First-principles data

| Crystal | Space group | Functional | Formation energy per atom [eV atom⁻¹] |
|---|---|---|---|
| TiRh6Zn5 | Cmmm | r2SCAN | -0.60 |
| BaCrO3 | C222_1 | r²SCAN+U | -2.60 |
| MgTlP | R-3m | r²SCAN+rVV10 | -0.42 |
| Zr3Fe8Ir | R3m | r2SCAN | -0.21 |
| ZrPd8In2 | C2/m | r2SCAN | -0.58 |
| Mg2NbIr3 | Cmmm | r2SCAN | -0.58 |
| YMnNi2 | R-3m | r2SCAN | -0.29 |
| CaLaCo4P4 | P4/mmm | r2SCAN | -0.93 |
| Ca3Au4Bi | R-3m | r2SCAN | -0.73 |
| Rb2CePaTe4 | P2/m | r²SCAN+rVV10 | -1.39 |
| SnMoF6 | P-1 | r²SCAN+U | -2.57 |
| Ba3PuTi2O9 | P-3m1 | r2SCAN | -3.37 |
| VPd12Zn3 | P4/mmm | r2SCAN | -0.32 |
| C16H12N2O4PbS | P-1 | r²SCAN+rVV10 | -0.26 |
| Rh4In3Ga | P4/mmm | r2SCAN | -0.56 |
| CaIrPtGa2 | P4/nmm | r2SCAN | -0.83 |